[HSE06 hybrid DFT] 4H-CSi, Ru_{i}, M_tot = 0 μ_B at q = 0, M_tot = 1 μ_B at q = -1 (remark: one charge is never the lowest (negative U); such energies were too low in their lab check): Eem for electron capture at q = 0 (vertical, if radiative) = 0.18 eV, vertical photoionisation energy for electron release from charge state -1 = 1.52 eV, Eem^vert (h⁺ capture, initial q = -1) = 1.62 eV, vertical photoionisation energy for hole release from charge state 0 = 2.96 eV
[GGA-PBEsol] rutile TiO2 with 1 Ti replaced by Zn and 2 interstitial hydrogen in a supercell of 16 formula units, most stable ordering identified (P1), optimized at zero stress, undistorted rutile axes labeled so that a ≤ b (remark: the same calculation in PBEsol on the r2SCAN+rVV10 structure missed its lab check; the rutile cell can't hold a distortion that may lower it): a-axis high-frequency permittivity ε∞ = 6.73, optical dielectric constant along the b axis = 6.80, c-axis electronic dielectric constant = 8.04
[r2SCAN meta-GGA] amorphous indium gallium zinc oxide with an atomic ratio of In:Ga:Zn = 1:3:2, O atom (bonded to 3 Ga; 2.80 Å from the defect) at an O vacancy (charge +2; the missing O was bonded to 2 Ga and 1 Zn; nearest metals Ga at 2.0 Å, Zn at 2.2 Å, Ga at 2.2 Å, Ga at 2.9 Å and Ga at 2.9 Å) (remark: not checked against measurements; a learned potential made the glass; without the cell's charged background, about 0.2 eV higher per unit of positive charge; with the core hole its sign may differ): O 1s BE shift (initial state only) vs. mean O BE of the defect-free film = 0.40 eV, O 1s BE shift (initial state only, same atom, defective minus pristine) = 0.59 eV
[HSE06 hybrid DFT] monoclinic HfO2 (P21/c), W on Hf's site next to a vacancy of O, on the O site with 3 Hf neighbours at a mean 2.08 Å, net spin 1 μB at charge +3 and 2 μB at charge +2 (remark: the spin is unsure; the pair isn't bound at some charges; the host also self-traps holes; such energies were too low in their lab check): Eem^vert (h⁺ capture, initial q = +2) = 1.85 eV, vertical photoionisation energy for hole release from charge state +3 = 3.95 eV